At the LDA level, ordered W0.5Mo0.5SSe [Cm, #8] (+1% biaxial strain in the (100) plane, other dimensions held) shows a strain-induced change in total energy of 3.086 meV per atom and a mean in-plane stress σ∥ (positive = tensile) of 2.601 GPa.

According to PBE+D3, Sr2CaF6 [Immm, #71] (+1.2% biaxial strain in the (001) plane) has a strain-induced change in total energy of 1.845 meV per atom and a mean in-plane stress σ∥ (positive = tensile) of 1.567 GPa.